PBEsol run on trigonal SnHgS2 (space group P-3m1, No. 164) finished: energy of formation = -0.28 eV/atom
r2SCAN run on orthorhombic FeSi2 (iron disilicide) (space group Cmce, No. 64) (remark: doubtful: it includes the strain energy of another functional's geometry) finished: energy of formation = -0.29 eV/atom; vs experiment: formation enthalpy -81.9 kJ/mol
r2SCAN+D3(BJ) run on Ba2N (space group R-3m) (remark: doubtful: it includes the strain energy of another functional's geometry) finished: energy of formation = -0.66 eV/atom
rVV10 run on orthorhombic Sc2Pt4SiGe (space group Amm2, No. 38) (remark: doubtful: it includes the strain energy of another functional's geometry) finished: energy of formation = -0.97 eV/atom
MACE-MPA-0 (machine-learned potential) run on Ba8Zn3HgO12 (space group P1) finished: energy of formation = -2.21 eV/atom
LDA run on tetragonal V4Cr5 (space group I4/mmm, No. 139) (remark: doubtful: it includes the strain energy of another functional's geometry) finished: energy of formation = -0.06 eV/atom
HSE06 run on monoclinic V2Pd5 (space group C2/c, No. 15) (remark: doubtful: it includes the strain energy of another functional's geometry) finished: energy of formation = -0.38 eV/atom
r2SCAN+D3(BJ) run on monoclinic ordered Mg0.5Cd0.5I2 (space group P2/m, No. 10), nanosheet, 1 monolayer finished: energy of formation = -1.15 eV/atom